DFT results

LDA predicts that Ca2ZrSnO6 [P4/mmm] has a ΔHf of -3.01 eV per atom. MACE-MPA-0 (machine-learned potential) gives CuSe [P63/mmc] (NiAs-type starting geometry) (remark: doubtful: it includes the strain energy of another functional's geometry) a ΔHf of -0.05 eV per atom. In experiments on CuSe (α, P63/mmc), the formation enthalpy is -39.5 kJ/mol (298.15 K, direct synthesis calorimetry). PBE predicts that MgZnSe2 [P3m1] has a ΔHf of -0.97 eV per atom. rVV10 predicts that MoReSe4 [P-6m2] has a ΔHf of -0.30 eV per atom. MS2 predicts that K6PAs [P-6m2] (remark: doubtful: it includes the strain energy of another functional's geometry) has a ΔHf of -0.30 eV per atom. PBE+U gives CaCoSi2O6 [C2/c] a ΔHf of -2.96 eV per atom. MACE-MPA-0 (machine-learned potential) predicts that SrZr3O6 [R32] has a ΔHf of -3.08 eV per atom. SevenNet-0 (machine-learned potential) gives ZrSi2C3 [P63mc] a ΔHf of -0.13 eV per atom. PBE predicts that Ta3V3Mn4Ge6 [P-62m] has a ΔHf of -0.21 eV per atom. MS2 gives HfMoAs4 [Cm] (remark: doubtful: it includes the strain energy of another functional's geometry) a ΔHf of -0.55 eV per atom. PET-OMat-S (machine-learned potential) gives ZrNbNi2 [Pm] a ΔHf of -0.28 eV per atom. SevenNet-l3i5 (machine-learned potential) predicts that Mn4N [Pm-3m] has a ΔHf of -0.18 eV per atom. As measured, Mn4N (Pm-3m) has a formation enthalpy of -126.8 kJ/mol, or -0.26279 eV/atom (298 K). PET-OMat-S (machine-learned potential) predicts that LuRhCo [Imma] has a ΔHf of -0.55 eV per atom. LAK gives InAl5P6 [Cm] (remark: doubtful: it includes the strain energy of another functional's geometry) a ΔHf of -0.69 eV per atom. LDA gives SnZnO2 [P4/nmm] a ΔHf of -1.30 eV per atom. PET-MAD-S 1.6+D3(BJ) (machine-learned potential) predicts that Be3CS [P3m1] (remark: doubtful: it relaxed to a cell whose proportions differ from the given one's by over 8%) has a ΔHf of -0.18 eV per atom. SevenNet-l3i5 (machine-learned potential) predicts that PbZn4Se3Te2 [R3m] has a ΔHf of -0.54 eV per atom. PBE gives LiY3Pd2Zn2 [R-3m] a ΔHf of -0.33 eV per atom. TPSS gives Sn3N4 [P31c] (remark: doubtful: it includes the strain energy of another functional's geometry) a ΔHf of 0.32 eV per atom. PBEsol predicts that GeSi7 [P-43m] has a ΔHf of 0.01 eV per atom. MACE-MPA-0 (machine-learned potential) gives TiGeO4 [Pnc2] a ΔHf of -2.44 eV per atom. PBEsol gives MgCoO2 [P3m1] a ΔHf of -1.58 eV per atom. LDA predicts that Ga2Ge4O11 [P-1] (remark: doubtful: it includes the strain energy of another functional's geometry) has a ΔHf of -1.90 eV per atom. PBE+D3(BJ) gives VPtSSe3 [P3m1] a ΔHf of -0.53 eV per atom.